Computed values

Co at the Sc site in the (111)-oriented Al3Sc/TiN coincidence-lattice interface with N-terminated TiN, interfacial solute density of one atom per 0.87 nm², 1:4 surface cells in coincidence at 0°, TiN side strained by -3.4% and -3.4% by DFT (r2SCAN) (remark: not checked against measurements; an idealized interface, with no sites tried inside the TiN; the solute relaxes over 1 Å off that site) => lowest segregation energy, referenced to a substitutional site in bulk Al3Sc (negative values favour segregation) -0.82 eV
Cu substituting for Sc at the coincidence interface of Al3Sc(111) with N-terminated WC-type TaN(0001), interfacial solute density of one atom per 0.87 nm², 1:4 surface cells in coincidence at 0°, TaN side strained by -1.6% and -1.6% by DFT-PBEsol (remark: not checked against measurements; an idealized interface, with no sites tried inside the TaN) => lowest segregation energy, referenced to a substitutional site in bulk Al3Sc (negative values favour segregation) -0.32 eV
Sc-site Ni at the [001] symmetric tilt Σ5 (310) boundary in the L1₂ intermetallic Al3Sc, substitutional at the most open Sc site, one solute per 1.06 nm² by DFT (r2SCAN) (remark: not checked against measurements; the solute relaxes over 1 Å off that site) => E_seg relative to a substitutional site in bulk Al3Sc (negative if bound) -0.10 eV